Calculations on a regular Si-Si bond with added N near the interface of nitrided SiO2 on Si(001) (1.2 Å from interface 1 on the Si side) with TASK (remark: one site in one model; the same calculation in HSE06 missed its lab check) yield an Et − Ev (0/-1), Si of 0.37 eV.
With HISS, we obtain for an O vacancy near the interface of HfO2/SiO2 on Si(001) (0.1 Å deep in a-SiO2 from interface 1 with the top (001) surface of Si, 2-fold Si-coordinated site) (remark: one site in one model; one charge is only metastable; the same calculation in HSE06 missed its lab check) an Et − Ev (0/-1), Si of 3.49 eV, an Et − Ev (0/-2), Si of 2.69 eV and an Et − Ev (-1/-2), Si of 1.89 eV.
With DFT-HSE06, we obtain for a near-interfacial V_Si center in a Si4O5N2-on-Si(001) stack (1.8 Å on the Si side of interface 2, site bonded to 4 Si atoms) (remark: one site in one model; includes a wider rearrangement of the stack; not converged with the cell's size; this method missed its lab check) an Et − Ev (0/-1), Si of 0.86 eV, an EC − Et (0/-1, Si) of 0.26 eV, an ε(0/-1) − E_VBM, a-Si4O5N2 of 3.07 eV and a CTL (0/-1) depth below the a-Si4O5N2 CBM of 2.93 eV.
Calculations on interstitial H in the HfO2/Si(001) interface region (0.6 Å into the Si from interface 1, the upper (001) face of Si against HfO2, bonded to 1 O at charge +1, bonded to 1 Hf + 1 Si at charge -1) with DFT-HSE06 (remark: one site in one model; one charge is only metastable; its depth differs with its charge; this method missed its lab check) yield an Et − Ev (+1/0), Si of 2.19 eV, an EC − Et (+1/0, Si) of -1.06 eV, an ε(+1/0) − E_VBM, a-HfO2 of 4.36 eV, a CTL (+1/0) depth below the a-HfO2 CBM of 1.19 eV, an Et − Ev (+1/-1), Si of 1.34 eV and an EC − Et (+1/-1, Si) of -0.21 eV.